First-principles data

With HSE, we obtain for Tl2CeCu2S4 [C2/m] a calculated Eg of 1.36 eV.
With r²SCAN, we obtain for Kurrol's salt (sodium metaphosphate) [P2₁/c] a convex hull distance ΔE_hull of 10 meV per atom, an atomisation energy per atom of 4.99 eV atom⁻¹ and a density ρ of 2.62 g/cm^3. In experiments on NaPO3 (P21/c), the density is 2.5 g/cm³ (Kurrol's salt, monoclinic, single crystal, pycnometry or flotation).
Calculations on Ti₄AsPN₂ [P6̄m2] with r²SCAN yield an EFG tensor eigenvalue Vzz for As of -7.69 ×10²¹ V/m², a ηQ(As) of 0.00, a size of the As NMR quadrupolar coupling CQ of 57.8 MHz, a highest zero-field quadrupole resonance frequency of the As nuclei of 28.9 MHz, an EFG tensor eigenvalue Vzz for P of -2.54 ×10²¹ V/m² and a ηQ(P) of 0.00.
With r²SCAN, we obtain for GdNiGe₂ [Cmcm] a modulus of rigidity (G) of 49.4 GPa, a Young's modulus E of 129 GPa, a Poisson's ratio ν of 0.30, a density ρ of 8.41 g/cm^3, a bulk modulus of elasticity of 107 GPa and a universal anisotropy factor AU of 0.31.
Calculations on LaRhAl4Ge2 [P4/mmm] with r²SCAN yield an ε2^inter(3 eV) of 17 and an ε2^inter(5 eV) of 10.
With r²SCAN, we obtain for KCuP2S5 [P21/c] a potassium 3p occupation number per atom of 6.0, an occupied K 3p band center relative to the valence band maximum of -13.62 eV, a copper 3d occupation number per atom of 9.8, an occupied Cu 3d band center relative to the valence band maximum of -1.35 eV, a phosphorus 3p occupation number per atom of 2.9 and a sulfur 3p occupation number per atom of 4.6.
With r²SCAN, we obtain for Sr2Ir4ZnGa3 [P-4m2] an ε2^inter(0.5 eV) of 62, an ε2^inter(0.75 eV) of 41, an ε2^inter(1 eV) of 32, an ε2^inter(1.25 eV) of 22, an ε2^inter(1.5 eV) of 25 and an ε2^inter(2 eV) of 22.
With r²SCAN, we obtain for BaMgAg₂In₂ [P3̄m1] (remark: metallic, and in good metals electrons carry most of the heat) an electronic part of the thermal conductivity at 300 K derived from the electrical resistivity via the W–F law of 33 W/m-K, a ratio of bulk modulus to shear modulus of 2.18, a vl of 3.46 km/s, a shear wave velocity of 1.85 km/s, an average sound velocity of 2.06 km/s, a T_Debye of 206 K and a minimum lattice thermal conductivity of 0.45 W/m-K.